Within rev-vdW-DF2, the reaction Rh(C2H4)2(Cp)* + H* → Rh(C2H4)2* + CpH* on Rh(211) (remark: this method missed its lab check; only an estimate, as no saddle converged) is found to have an activation barrier from the separately adsorbed reactants of 0.78 eV.